hybrid DFT (HSE06) predicts that SrMoPO2 (space group P4/mmm) has a DOS within ~0.2 eV of EF of 0.197 states/eV per atom.
DFT (r2SCAN) gives Hf3Zr2C4N (space group R3m) a DOS within ~0.2 eV of EF of 0.146 states/eV per atom.
MS1 gives IrSn2 intermetallic (space group Fm-3m) (+1.5% biaxial strain in (110), no Poisson relaxation) a DOS within ~0.2 eV of EF of 0.438 states/eV per atom, an average Fermi velocity of 7.533 10⁵ m/s, an energy relative to the unstrained structure of 8.043 meV atom⁻¹ and a half-trace of the in-plane stress tensor (compression negative) of 4.324 GPa.
DFT (r2SCAN) predicts that VNb7 intermetallic (space group P4/mmm) has a DOS within ~0.2 eV of EF of 1.531 states/eV per atom.
hybrid DFT (HSE06) predicts that Sr2ZrNbO6 (strontium zirconium niobium oxide) (space group C2/m) (remark: doubtful: a missing or small moment may come from starting with too little spin, or none) has a DOS within ~0.2 eV of EF of 0.210 states/eV per atom.
TPSS predicts that Y3Pt2Au3 intermetallic (space group P-62m) has a DOS within ~0.2 eV of EF of 0.647 states/eV per atom.
DFT (PBEsol) predicts that CrRh5 intermetallic (space group P4/mmm) (uniaxially strained by -2.4% along [100]) has a DOS within ~0.2 eV of EF of 1.123 states/eV per atom, an energy relative to the unstrained structure of 12.01 meV atom⁻¹ and a uniaxial stress (tension positive) of -12.54 GPa.
DFT (PBEsol) predicts that Li2NiIn (space group F-43m) (on the lattice of Li2PtIn) has a DOS within ~0.2 eV of EF of 0.498 states/eV per atom, an average Fermi velocity of 6.451 10⁵ m/s, a highest spin magnetic moment among all atomic sites of 0.000 μB, a Poisson's ratio (Voigt–Reuss–Hill average) of 0.256, a vL (polycrystal) of 3.952 km s⁻¹ and an isotropic aggregate VS of 2.263 km s⁻¹.
BEEF-vdW predicts that ZnGaSnBi3 intermetallic (space group Imm2) (lattice parameters set to ZnGaSnSb3 values) has a DOS within ~0.2 eV of EF of 0.132 states/eV per atom.
DFT (PBEsol) predicts that CoRhAs2 (space group Pmn21) has a DOS within ~0.2 eV of EF of 0.578 states/eV per atom, a shear modulus (VRH average) of 71.29 GPa, a Hill Young's modulus EH of 188.4 GPa, an energy difference ΔE with respect to the P21/m phase of 29.52 meV atom⁻¹, a Poisson's ratio (Voigt–Reuss–Hill average) of 0.322 and a vL (polycrystal) of 5.450 km s⁻¹.
DFT (LDA) gives FeZn6 (space group Fm-3m) a DOS within ~0.2 eV of EF of 0.368 states/eV per atom, a spin polarization near EF of -1.66 %, a magneto-crystalline anisotropy energy per atom (positive values indicate an easy axis) of 0.000 meV atom⁻¹, a magnetocrystalline anisotropy energy density (positive for an easy axis) of 0.000 MJ/m³ and an orbital moment of the most magnetic element of 0.029 μB.
hybrid DFT (HSE06) predicts that TiRu3 intermetallic (space group Pm-3m) has a DOS within ~0.2 eV of EF of 0.860 states/eV per atom, an average Fermi velocity of 5.873 10⁵ m/s, a Hill Young's modulus EH of 336.3 GPa, a single-crystal elastic constant C11 of 403.9 GPa, a single-crystal elastic constant C12 of 221.8 GPa and a single-crystal elastic constant C44 of 163.3 GPa.